1. tetragonal Hf2Cd (I4/mmm, no. 139), r2SCAN-relaxed structure: r²SCAN with spin–orbit coupling + Boltzmann transport with a constant mean free path (remark: not checked against measurements) transverse ordinary magnetoresistance Δρ/ρ0 (three-axis mean, B × mean free path = 100 T·nm) 1.5 %, transverse ordinary magnetoresistance Δρ/ρ0 (three-axis mean, B × mean free path = 1000 T·nm) 58 %, orbital Δρ/ρ (B ∥ I, three-axis average, Bℓ = 100 T nm) 0.75 %, orbital Δρ/ρ (B ∥ I, three-axis average, Bℓ = 1000 T nm) 14 %
2. monoclinic BaTl4 (C2/m, no. 12), structure optimized with r2SCAN, axes chosen so that a > c > b: PBEsol + Boltzmann transport with a constant mean free path (remark: not checked against measurements) transverse ordinary magnetoresistance Δρ/ρ0 (three-axis mean, B × mean free path = 100 T·nm) 5.4 %, transverse ordinary magnetoresistance Δρ/ρ0 (three-axis mean, B × mean free path = 1000 T·nm) 120 %, orbital Δρ/ρ (B ∥ I, three-axis average, Bℓ = 100 T nm) 2.9 %, orbital Δρ/ρ (B ∥ I, three-axis average, Bℓ = 1000 T nm) 43 %
3. monoclinic Ni13In9 (C2/m, no. 12), structure optimized with r2SCAN, axes chosen so that a > c > b: HSE06 + Boltzmann transport with a constant mean free path (remark: not checked against measurements) transverse ordinary magnetoresistance Δρ/ρ0 (three-axis mean, B × mean free path = 100 T·nm) 4.5 %, transverse ordinary magnetoresistance Δρ/ρ0 (three-axis mean, B × mean free path = 1000 T·nm) 87 %, orbital Δρ/ρ (B ∥ I, three-axis average, Bℓ = 100 T nm) 2.4 %, orbital Δρ/ρ (B ∥ I, three-axis average, Bℓ = 1000 T nm) 35 %
4. rhombohedral Mo3S3Br (R-3, no. 148), r2SCAN-relaxed structure: PBEsol + Boltzmann transport with a constant mean free path (remark: not checked against measurements) transverse ordinary magnetoresistance Δρ/ρ0 (three-axis mean, B × mean free path = 100 T·nm) 1.5 %, transverse ordinary magnetoresistance Δρ/ρ0 (three-axis mean, B × mean free path = 1000 T·nm) 37 %, orbital Δρ/ρ (B ∥ I, three-axis average, Bℓ = 100 T nm) 1.3 %, orbital Δρ/ρ (B ∥ I, three-axis average, Bℓ = 1000 T nm) 26 %